Computed values

- a shorted capacitor of polar (Pca21) Hf0.5Zr0.5O2 (001) between Mo(110) electrodes, 8 cation planes thick, ordered alloy, bcc Mo strained to fit the film, abrupt single-domain model, polarization counted from cubic fluorite, with V in place of all the outermost cations and 1/2 O added for each outermost cation at its top interface, polarized toward the top interface: PBEsol on r2SCAN+rVV10 geometries (remark: not checked against measurements; sensitive to spin) E_z in the film (+z along the out-of-plane polarization) 3.3 MV/cm
- a shorted capacitor of wurtzite AlN (0001) between Pt(111) electrodes, 8 cation planes thick, fcc Pt strained to fit the film, abrupt single-domain model, with 1/3 H added for each outermost cation at its top interface, polarized away from the top interface: r2SCAN+rVV10 (remark: not checked against measurements; an electrode reconstructed) E_z in the film (+z along the out-of-plane polarization) 0.8 MV/cm
- shorted FeCAP made of (001)-oriented Pca21 Hf0.5Zr0.5O2 and (111)-oriented, titanium-terminated TiN electrodes, t = 8 cation planes, cation-ordered alloy, rock-salt TiN strained to lattice-match the film, sharp single-domain model, P measured from the cubic fluorite phase, Al substituted for the electrode metal in its first plane at the top interface, P directed toward the top interface: LDA on r2SCAN+rVV10 geometries (remark: not checked against measurements; the film became distorted at an interface) E_z in the film (+z along the out-of-plane polarization) -3.3 MV/cm